When Bi occupying Au lattice sites at the Σ7 (321)[1̄11] symmetric tilt grain boundary in fcc Au (one Bi atom per 0.32 nm² of boundary, pulled along its normal at 0 K with the lateral lattice held, 44-site bicrystal 5.1 Å across at its narrowest with boundaries 12 Å apart) is calculated with r²SCAN (remark: a rearranged structure's, as its atoms slid first), the mean lateral stress at the highest normal stress, tension positive is 6.3 GPa and the shear stress on the boundary plane at the peak normal stress is 0.0 GPa.
We ran rev-vdW-DF2 on O₂ on an initially clean (100) surface of TiC (coverage 0.82 per nm², intact) (remark: at best metastable, as a reacted form is lower in r2SCAN+rVV10) and found that its shortest adsorbate–surface O–Ti distance is 1.96 Å.
When an O atom (bonded to 1 In, 1 Ga and 2 Zn; 3.90 Å from the defect) at interstitial H (charge -1; as a hydroxyl; nearest metals Ga at 2.6 Å, Ga at 2.6 Å, Ga at 2.8 Å, Ga at 3.4 Å and Zn at 3.4 Å) in amorphous In-Ga-Zn oxide (In:Ga:Zn = 2:3:1) is calculated with HSE06 on r2SCAN geometries (remark: such values missed their lab check; a learned potential made the glass; it may ionize in a larger cell; metals trap two of the electrons, and in HSE06 such forms are almost never as stable as charge +1), the ¹⁷O quadrupole coupling constant (C_Q) is -1.23 MHz.
When an O atom (bonded to 1 In and 2 Ga; 2.69 Å from the defect) at an O vacancy holding one H (charge +1; as H on metal; the missing O was bonded to 3 Ga; nearest metals Ga at 1.9 Å, Ga at 2.2 Å, Ga at 2.5 Å, Ga at 3.4 Å and Ga at 3.4 Å) in amorphous In-Ga oxide (In:Ga = 1:5) is calculated with r²SCAN (remark: not checked against measurements; a learned potential made the glass; includes a lasting rearrangement of the glass; without the cell's charged background, about 0.2 eV higher per unit of positive charge; with the core hole its sign may differ), the initial-state ΔBE(O 1s) vs. the O mean in the defect-free film is -0.19 eV and the O 1s binding energy shift in the initial-state approximation, relative to the same atom without the defect is 0.40 eV.
When a surface Ti atom (bonded to 5 N, and to C of the adsorbate; 0.1 Å below the adsorbate-free surface's top heavy atom) beside the adsorbed product of the step W(CO)6 → W(CO)5* + CO* on bare TiN(100) (coverage 0.86 per nm²) is calculated with r2SCAN+rVV10 (remark: the program warned about the relaxation's electronic state; the product may have lower forms), the smallest bonded Ti–N distance is 2.11 Å, the longest Ti–N bond length is 2.14 Å and the Ti–C bond length to the adsorbate is 2.18 Å.
We ran r²SCAN on Sn on Si's site next to Te on Si's site in diamond cubic Si (Fd-3m) (in its lowest form at each charge) and found that its algebraically smallest eigenvalue of P_ij, the elastic dipole tensor, in the 0 charge state (positive if the crystal expands) is 8.6 eV, its middle principal value of the elastic dipole tensor P_ij at q = 0 (positive = expands the crystal) is 15.5 eV and its P_1 in the 0 charge state (elastic dipole principal values ordered P_1 ≥ P_2 ≥ P_3, positive for dilatation of the crystal) is 15.5 eV.
We ran r2SCAN+rVV10 on FE PbZr₀.₅Ti₀.₅O₃ (tetragonal, P4mm, (001) orientation) between the Rh-terminated faces of two RhAl(001) electrodes shorted together (17 cation planes thick, ending in (Zr,Ti)O2, ordered alloy, CsCl-type RhAl strained to fit the film, abrupt single-domain model, planes counted from the interface that the polarization points away from) (remark: not checked against measurements; the electrode is strained by up to 5.2%) and found that its out-of-plane polar shift between the cation and anion sublattices at cation layer 7 is 0.31 Å, its out-of-plane polar shift between the cation and anion sublattices at cation layer 8 is 0.41 Å, its out-of-plane polar shift between the cation and anion sublattices at cation layer 9 is 0.31 Å, its out-of-plane polar shift between the cation and anion sublattices at cation layer 10 is 0.41 Å, its out-of-plane polar shift between the cation and anion sublattices at cation layer 11 is 0.31 Å and its out-of-plane polar shift between the cation and anion sublattices at cation layer 12 is 0.41 Å.
We ran harmonic transition-state theory on optB88-vdW//rev-vdW-DF2 on the reaction Ni(CO)4* → Ni(CO)3* + CO* on Ni-terminated δ-Ni2Si(100) (axes b < a < c) precovered with 5.7 CH3 per nm² (1.05 nm² cell) (remark: the same calculation in rev-vdW-DF2 missed its lab check on clean surfaces' barriers; the layer rearranges into a higher form than its reference, and a lower one may exist; it may split as it lands; the saddle is mainly another motion than the bond's breaking; may be too fast, as any rise to the separated fragments isn't counted) and found that its lg(k_fwd/s⁻¹) at 200 °C is 8.6, its lg(k_fwd/s⁻¹) at 300 °C is 9.2 and its lg(k_fwd/s⁻¹) at 400 °C is 9.6.
We ran ωB97M-V/SMD//B3LYP-D4 on the aqueous cleavage of the Si-O bond of Si(SiH3)3-OH (a cluster model of silicon) by acid hydrolysis with H3O⁺ (3 further explicit waters, etchant at 1 mol/L, associative path) (remark: this method missed its lab check; probably too high, as the hydronium must stay beside the bond) and found that its E_elec(RC) rel. to isolated reactants is -34.0 kJ mol⁻¹, its ΔE_elec of the intermediate (adduct) vs. separated reactants is -3.1 kJ mol⁻¹ and its electronic energy of the post-reaction complex with respect to the separated reactants is -33.7 kJ mol⁻¹.
We ran optB86b-vdW on a bilayer of GaSe-type GaInS2 (S-In-Ga-S from the bottom) on HfSe2 in AbC AccA stacking (sites lettered from the bottom, anions in capitals, strained to a common lattice) (remark: not checked against measurements; sensitive to the choice of valence shells) and found that its interlayer spacing d (between the facing atomic planes) is 3.031 Å.
We ran r²SCAN on wurtzite AlN with Zn on 16.7% of the cation sites and Ti on 16.7% of the cation sites ((0001) film at 0% biaxial strain, one quasi-random Al32Zn8Ti8N48 cell, lowest unconstrained path found for polarization reversal in 48 formula units) (remark: not checked against measurements) and found that its ΔE_sw (switching barrier) is 87.7 meV per formula unit.
When Rh(acac)(CO)₂ adsorbed on Zn-precovered Rh(111) (15.9 Zn/nm²) (1.57 nm² cell, acac: acetylacetonate) is calculated with optB88-vdW//rev-vdW-DF2 (remark: the same calculation in rev-vdW-DF2 missed its lab check on clean surfaces), the E_ad (negative = bound) is -1.07 eV.
We ran HSE on H interstitial in amorphous Sn-Zn-O (Sn:Zn = 2:1) (Fermi level at the conduction band minimum, against ½H2) (remark: a learned potential made the glass; not checked against measurements) and found that its σ(E_f) over sites, q = +1 is 0.17 eV and its standard deviation of the formation energy over sites in charge state -1 (only hydride configurations counted for charge -1) is 0.30 eV.
We ran r2SCAN+rVV10//rev-vdW-DF2 on the elementary step MoOCl₃* → MoCl₃* + O* on Si-covered Mo(110) with 10.7 preadsorbed Si atoms per nm² (1.12 nm² cell) (remark: the same calculation in rev-vdW-DF2 missed its lab check on clean surfaces' barriers; the surface itself rearranges; only an estimate, as no saddle converged; the top lies below the separated reactants or products) and found that its barrier height from the adsorbed reactant to the transition state is -0.05 eV, its apparent activation barrier, referenced to the gas-phase reactant is -2.85 eV and its E_TS(covered) − E_TS(clean), both relative to the gas phase is 2.34 eV.
When Zr in place of one Al atom 2.1 Å below the Al/Ru-terminated RuAl(110) surface is calculated with r2SCAN+rVV10 on rescaled rev-vdW-DF2 geometries (remark: the same calculation in rev-vdW-DF2 missed its lab check on pure metals; the slab may have a lower magnetic state), the ΔE_sub (Zr from Zr(s), Al to Al(s)) is -0.11 eV and the solute segregation energy (zero at the corresponding site 4.2 Å deep, negative where this site is more stable) is -0.11 eV.
We ran PBEsol on HSE06 geometries on Fe on Ga's site next to P on N's site in wurtzite GaN (P63mc) (charge -1, spin 2, about Cs symmetry, nucleus: Ga with 4 N at 1.95 Å, 4.74 Å from the atom with the most spin) (remark: the isotropic part lacks core polarization) and found that its isotropic hf interaction constant a of ⁶⁹Ga is 19.4 MHz and its dipolar hyperfine coupling T(⁶⁹Ga) (A∥ = A_iso + 2T) is 0.96 MHz.
When the F(C)–C(Si) pair in 4H-CSi (4H polytype, charge +2, spin 1/2, on the hexagonal site of Si and the quasi-cubic site of C, about Cs symmetry, nucleus: C with 1 C at 1.57 Å and 3 Si at 1.92 to 1.97 Å, 1.57 Å from the atom with the most spin) is calculated with r2SCAN on HSE06 geometries, the Voronoi spin population of the atom is -0.002 electrons.
We ran r2SCAN+rVV10 on the reaction N-Ta(NtBu)(NEt2)2* + H → N-Ta(NtBu)(NEt2)* + HNEt2 (ligand's removal by a hydrogen atom; following N-H* + Ta(NtBu)(NEt2)3 → N-Ta(NtBu)(NEt2)2* + HNEt2; the grafted Ta is bonded to one N of the surface) on θ-TaN(0001), with a full layer of NH in the places of the next N (0.89 nm² cell) and found that its Bader charge of the reacting Ta atom at the transition state is 2.43 e, its Bader charge of the reacting N atom at the transition state is -1.07 e and its Bader charge of the reacting H atom at the transition state is -0.07 e.
When a surface O atom (bonded to Ga and 2 In; 3.2 Å below the adsorbate-free surface's top heavy atom) beside the adsorbed product of the step O-H* + O-ZnEt* → (O)2Zn* + C2H6 (earlier: ZnEt2 binds at O-H and loses Et as C2H6) on amorphous InGaZnO4 with 6.9 OH per nm² (coverage 0.86 per nm²) is calculated with PBEsol ΔSCF on r2SCAN+rVV10 geometries (remark: its lab check passed, but had no case like this; one small patch, and a learned potential made the glass; the surface is metastable, as it has a lower form; the product may have lower forms), the O 1s BE (vs. E_vac of the adsorbate-free surface, one-point calibration to experiment) is 534.42 eV and the E_B(O 1s) − E_B(substrate O 1s) is -0.23 eV.
We ran PW6B95-D3(BJ)//ωB97X-D3(BJ) on the product complex of the gas-phase abstraction Co(tmeda)Cl2 + NH2 → Co(CH3N(CH2)CH2CH2N(CH3)CH3)Cl2 + NH3 (triplet; tmeda: tetramethylethylenediamine) (remark: not checked against measurements; spin-contaminated) and found that its relative enthalpy at 298 K (vs. separated reactants) is -139.1 kJ mol⁻¹.
When an In atom (bonded to 5 O; 3.74 Å from the defect) (the lower in coupling of 2 such) at an O vacancy holding two H (charge 0; as two H on metals; the missing O was bonded to 2 In and 1 Ga; nearest metals Ga at 1.9 Å, In at 2.0 Å, In at 2.1 Å, In at 3.4 Å and In at 3.8 Å) in In-Ga-O in the amorphous phase (In:Ga at. ratio 2:1) is calculated with LAK on r2SCAN geometries (remark: such values missed their lab check, which had only other elements; a learned potential made the glass; the structure isn't a minimum in HSE06; includes a lasting rearrangement of the glass), the ¹¹⁵In quadrupole coupling C_Q (eQV_zz/h) is -359 MHz.
When the dissociation of adsorbed SiH₄ into adsorbed SiH₃ and H on the I-covered, Si-terminated TaSi₂(101̄2) surface (6.5 I nm⁻²) (1.53 nm² cell) is calculated with optB88-vdW//rev-vdW-DF2 (remark: not checked against measurements; the surface itself rearranges; an adsorbed state may be short-lived; the layer rearranges into a higher form than its reference, and a lower one may exist; the search may have missed a lower arrangement of the layer), the reaction energy relative to isolated adsorbed species, without coadsorbate interactions is 0.93 eV.
When an O atom (bonded to 1 Ga at 1.85 Å, 1 Zn at 1.89 Å and 1 In at 2.19 Å; 3.6 Å from the defect's centre; 1.7 Å into the amorphous In3GaZn2O8 from the interface) at an In vacancy with added H (charge -2; 2.3 Å into the amorphous In3GaZn2O8 from the interface) in a stack of amorphous Al2O3 on amorphous In3GaZn2O8 is calculated with HSE06 ΔSCF (remark: atoms' shifts narrowly missed their lab check; one small model of the interface; includes a wider rearrangement of the stack; atoms move off their sites), the O 1s XPS peak shift toward higher binding energy from the average position inside the amorphous In₃GaZn₂O₈ before the defect is introduced is -0.67 eV.
We ran PBEsol on HSE06 geometries on Al on Hf's site next to Y on Hf's site in monoclinic HfO2 (P21/c) (charge -1, spin 1/2, about C1 symmetry, nucleus: Y with 7 O at 2.14 to 2.53 Å, part of the defect, 2.53 Å from the atom with the most spin) (remark: this charge is never the stable one) and found that its Voronoi spin population of the atom is 0.010 electrons.
When an In atom (bonded to 7 O at 2.10 to 2.62 Å) in amorphous In-Ga-Zn oxide (In:Ga:Zn = 3:2:1) (defect-free, quenched sample 4) is calculated with HSE06 on r2SCAN geometries (remark: such values missed their lab check, which had only other elements; a learned potential made the glass), the ¹¹⁵In quadrupole coupling C_Q (eQV_zz/h) is -338 MHz.
We ran r2SCAN+rVV10 on a polar Pca2_1 Hf₀.₅Zr₀.₅O₂(001) slab between two RuAl(110) electrodes held at the same potential (8 cation planes thick, ordered alloy, CsCl-type RuAl strained to fit the film, abrupt single-domain model, polarization counted from cubic fluorite, with 1/2 O removed for each outermost cation at its top interface, polarized away from the top interface) (remark: the same calculation in HSE06 missed its lab check) and found that its Schottky barrier for electrons Φ_Bn (P away from the contact) is 1.42 eV, its conduction-band offset from the electrode Fermi level (P toward the interface) is 1.78 eV, its Φ_p (P pointing away from the interface) is 3.20 eV and its hole Schottky barrier height with polarization pointing toward the interface is 2.84 eV.
When a Mg atom (bonded to 3 C, and to 3 O of the surface) of intact adsorbed MgCp2 on hydroxylated α-Al₂O₃ (0001) facet with bridge-bonded OH at a surface concentration of 15.3/nm² (coverage 0.73 per nm²) is calculated with PBEsol ΔSCF on r2SCAN+rVV10 geometries (remark: its lab check passed, but had no case like this; partly dissociated, with a bond stretched by over 18%; its calibration, in a metal, may not carry over), the Mg 2p3/2 BE (vs. E_vac of the adsorbate-free surface, one-point calibration to experiment) is 53.64 eV.
We ran HSE on interstitial H near the interface of SiO2 on Si0.75Ge0.25(110) strained to Si (0.3 Å into the Si0.75Ge0.25 from interface 1, bonded to 2 Si at charge +1, bonded to 1 Si at charge -1) (remark: one site in one model; its rebonding leaves an atom further out short of a bond) and found that its integrated spin density in charge state 0 is 1 μ_B, its H–Si bond length, the shortest bond of the H atom, in charge state 0 is 1.516 Å, its net atomic charge on the H atom from IAO population analysis, charge state 0 is -0.16 e and its largest local magnetic moment by Hirshfeld analysis, on Si, charge state 0 is 0.32 μ_B.
We ran DD-RSH-CAM on Na(Al) in yttrium aluminum garnet (Al₅O₁₂Y₃) (on the 16a site with 6 O neighbours at a mean 1.92 Å) (remark: a charge may not be stable; a further charge may be stable) and found that its highest stable charge state is 0.00 e.
We ran ωB97M-V/SMD//B3LYP-D4 on the second intermediate in the aqueous cleavage of the Ge-N bond of GeF3-NHGe(OH)3 (a cluster model of the oxidised surface of a nitride of Ge) by HF2⁻ (3 further explicit waters, etchant at 1 mol/L, associative path; at this point: adduct) and found that its Ge–N(leaving group) Wiberg bond index is 0.80, its IAO-derived charge of the germanium center is 1.81 e, its intrinsic atomic orbital (IAO) charge of the departing nitrogen is -1.10 e and its new-bond Ge–O Wiberg index is 0.71.
We ran HSE06-D3//r2SCAN+rVV10 on SiMeCl3 adsorbed on bare monoclinic ZrO2(-111) (coverage 0.75 per nm², reacted: split into SiCH3Cl2 (on O and Zr) and Cl (on Zr), 1 Si-Cl bond opened) (remark: not checked against measurements; other products may be lower) and found that its ΔE_ads, reactive, from the gas phase (exothermic < 0) is -3.16 eV.
When the reaction N2O* → N2* + O* on Ir(111) precovered with 1.9 (MeCp) per nm² (1.61 nm² cell) is calculated with harmonic transition-state theory on optB88-vdW//rev-vdW-DF2 (remark: the same calculation in rev-vdW-DF2 missed its lab check on clean surfaces' barriers), the lg(k_fwd/s⁻¹) at 200 °C is 13.0, the lg(k_fwd/s⁻¹) at 300 °C is 13.1, the lg(k_fwd/s⁻¹) at 400 °C is 13.1, the log10(k_rev/s⁻¹) at 300 °C, per site at unit coverages is -5.3 and the log10 of the reactive uptake coefficient at 300 °C, excluding site blocking by the layer is 0.0.